Computed values

Formula & Space group & Case & Theory & Remark & Result \\
\hline
AgInSnTe4 & I-4 & - & mTASK & - & theoretical band gap 1.51 eV \\
monoclinic ScAg$_2$GaS$_4$ & C2 & C2 ordered phase & DFT (PBEsol) & - & volume 22.1 Å³ per atom \\
In4SnSb2Se & Aem2 & - & r2SCAN meta-GGA & - & volume 34.3 Å³ per atom \\
Heusler MnPd$_2$In & - & (001) biaxial strain, ε = +2% & DFT-LDA & - & magnetic moment 1.01 μB per atom \\
tetragonal MgInAlTe$_4$ & I$\bar{4}$ & - & DFT-LDA & - & elastic constant C13 26.96 GPa; elastic constant C33 48.49 GPa; elastic constant C44 23.39 GPa; Poisson's ratio (Hill average) 0.287; longitudinal speed of sound in a polycrystal 3.336 km/s; transverse speed of sound in a polycrystal 1.825 km/s \\
trigonal Ti$_2$WMoCo$_8$ & P3m1 & P = 1.5 GPa & DFT (PBEsol) & - & volume 11.6 Å³ per atom \\
tetragonal Pb$_2$Cu$_2$ZnO$_2$S$_2$ & I4/mmm & - & r2SCAN meta-GGA & - & formation energy -0.79 eV per atom \\
BiFeO3 & R3m & - & HSE06 hybrid DFT & doubtful: it includes the strain energy of another functional's geometry & formation energy -1.39 eV per atom \\
FeGe2SeTe2 & C2/m & - & TM & doubtful: the cell's symmetry or starting geometry may have kept it from a lower structure & density of states within about 0.4 eV of the Fermi level 0.463 states/eV per atom; largest spin moment on one atom 2.946 μB \\
Sr3Al3Si2NbO14 & P321 & - & DD-r2SCANH & - & theoretical smallest direct gap 7.277 eV \\
orthorhombic MgHgZnSe$_3$ & Imm2 & - & SevenNet-l3i5+D3(BJ) (machine-learned potential) & without LO-TO splitting & highest zone-center phonon 289 cm⁻¹ \\
orthorhombic TaIr$_2$Co & Ama2 & - & r2SCAN meta-GGA & - & density of states within about 0.2 eV of the Fermi level 0.520 states/eV per atom; shear modulus (Hill average) 170.9 GPa; Young's modulus (Hill average) 435.3 GPa; Poisson's ratio (Hill average) 0.274; longitudinal speed of sound in a polycrystal 5.430 km/s; transverse speed of sound in a polycrystal 3.031 km/s \\
tetragonal Pb$_3$HgTe$_4$ & P4/mmm & - & r2SCAN+rVV10 & - & density of states within about 0.2 eV of the Fermi level 0.364 states/eV per atom \\
orthorhombic BaPd$_3$Ge & Imma & - & HSE06 hybrid DFT & - & density of states within about 0.2 eV of the Fermi level 0.374 states/eV per atom \\
orthorhombic In$_2$Al$_2$SbAs$_3$ & Cmmm & - & PET-MAD-S 1.6 (machine-learned potential) & - & volume 22.0 Å³ per atom \\
NbCo3NiAg & R3m & at 4 GPa & PET-OMat-S (machine-learned potential) & - & volume 12.5 Å³ per atom \\